Simulation summary

Q: What does MACE-MPA-0 (machine-learned potential) give for ScCu<sub>3</sub>Ga<sub>2</sub> (P6<sub>3</sub>/mmc, No. 194)?
A: The V/N is 15 Å3/atom.

Q: What does HSE06 give for BaMgPH (P4/nmm, No. 129)?
A: The a-axis length is 4.311 angstrom, the c is 9.467 angstrom, the density is 3.655 g/cm³, the average nearest-neighbor distance is 2.624 angstrom and the mean interatomic distance between barium and its 4 nearest neighbouring atoms is 2.648 angstrom.

Q: What does HSE12 give for Si substituting for Sb (Si<sub>Sb</sub>) in Ba<sub>2</sub>Mg<sub>4</sub>Sn<sub>3</sub>Sb (P-4m2, No. 115) (1 out of 4) (remark: doubtful)?
A: The DOS within ~0.4 eV of E<sub>F</sub> is 0.199 states/eV per atom.

Q: What does r2SCAN+D3(BJ)-ATM give for the (11-20) surface of Zn4S3Te (R3m) (7.8 Å film)?
A: The surface energy per unit area is 0.4 J/m².

Task: estimate the MACE-MPA-0 (machine-learned potential) result for I substituting for Br (I<sub>Br</sub>) in zinc-blende LiBr (1 out of 27).
Answer: substitution energy E<sub>sub</sub> 0.7 eV

Task: estimate the GGA-PBEsol result for a neutral Y-site vacancy (V<sub>Y</sub>) (next to 1 P, 2 Sb and 3 Te) in Y<sub>8</sub>Sb<sub>3</sub>PTe<sub>4</sub> (R-3m, No. 166) (32-atom cell, μ<sub>i</sub> = μ<sub>i</sub>(pure element)).
Answer: E<sub>form</sub> 2.4 eV

Q: What does BEEF-vdW give for a neutral Bi-site vacancy (V<sub>Bi</sub>) (site 1 of 4) in Ca<sub>4</sub>Ag<sub>3</sub>Bi<sub>8</sub> (P-4m2, No. 115) (30-atom cell, μ<sub>i</sub> = μ<sub>i</sub>(pure element)) (remark: doubtful: it includes the strain energy of another functional's geometry)?
A: The E<sub>form</sub> is 0.1 eV.

Q: What does rVV10 give for SrPtGe<sub>3</sub>(100) surface (I4mm, No. 107) (9.0 Å thin film)?
A: The workfunction is 4.1 eV.

Task: estimate the TASK result for Zr<sub>2</sub>AlC(11-20) surface (R-3m, No. 166) (9.9 Å thin film).
Answer: DOS within ~0.2 eV of E<sub>F</sub> 0.556 states/eV per atom

Task: estimate the SevenNet-0+D3(BJ) (machine-learned potential) result for YCuSTe (P2<sub>1</sub>/c, No. 14).
Answer: V/N 21 Å3/atom

Q: What does r²SCAN give for ordered In<sub>0.6</sub>Al<sub>0.4</sub>P<sub>0.6</sub>As<sub>0.4</sub>(100) surface (Imm2, No. 44) (4.1 Å thin film)?
A: The theoretical smallest direct gap is 1.928 eV.

Q: What does AM05 give for Ag<sub>6</sub>Au<sub>2</sub>Al (Immm, No. 71)?
A: The DOS within ~0.4 eV of E<sub>F</sub> is 0.285 states/eV per atom.

Q: What does HSE06 give for a (110)-oriented slab of RbScO<sub>2</sub> (thickness: approx. 10 Å, indexing: ordered cell, substitution: K for outermost Rb)?
A: The theoretical band gap is 4.0 eV.

Task: estimate the r²SCAN result for Ba<sub>2</sub>AuCu(010) surface (Amm2, No. 38) (9.1 Å thin film).
Answer: surface energy per unit area 0.6 J/m²

Task: estimate the GGA-PBEsol result for Cr substituting for Ti in rock-salt TiC (Fm-3m) (6.25% Cr).
Answer: DOS within ~0.4 eV of E<sub>F</sub> 0.289 states/eV per atom

Task: estimate the vdW-DF-C09 result for Y<sub>2</sub>Sc<sub>2</sub>In<sub>2</sub>O (I4/mmm, No. 139).
Answer: DOS within ~0.4 eV of E<sub>F</sub> 0.587 states/eV per atom